compound	space group	functional	result
orthorhombic InSc3Cu3Ba3O12	I222	r²SCAN+U	saturation magnetisation μ_0M_s 0.12 T
rhombohedral PbAg6F12	R-3	r2SCAN meta-GGA	saturation magnetisation μ_0M_s 0.080 T; spin polarization ratio at the Fermi level -100 %
cubic FeFr3H6	Fm-3m	r2SCAN meta-GGA	saturation magnetisation μ_0M_s 0.060 T
tetragonal Cu4Ni15Nb	P4/mmm	r2SCAN meta-GGA	saturation magnetisation μ_0M_s 0.34 T; spin polarization ratio at the Fermi level -55 %
CoZn	P4/nmm	r2SCAN meta-GGA	saturation magnetisation μ_0M_s 0.84 T; spin polarization ratio at the Fermi level -56 %
LiPu(HF2)2F2	P21/c	r2SCAN meta-GGA	saturation magnetisation μ_0M_s 0.50 T
monoclinic UFeCl6	C2/m	r²SCAN+U+rVV10	saturation magnetisation μ_0M_s 0.11 T
monoclinic Ra2EuB2O6	C2/m	r2SCAN meta-GGA	saturation magnetisation μ_0M_s 0.48 T; spin polarization ratio at the Fermi level 93 %
hexagonal PdNi7	P-6m2	r2SCAN meta-GGA	saturation magnetisation μ_0M_s 0.70 T; spin polarization ratio at the Fermi level -80 %
rhombohedral AgCe3K4S8	R-3m	r²SCAN+rVV10	saturation magnetisation μ_0M_s 0.028 T; spin polarization ratio at the Fermi level 100 %
rhombohedral NpGaK2Cl6	R3	r²SCAN+rVV10	saturation magnetisation μ_0M_s 0.15 T
orthorhombic PuSr2S4	Pbam	r²SCAN+rVV10	saturation magnetisation μ_0M_s 0.25 T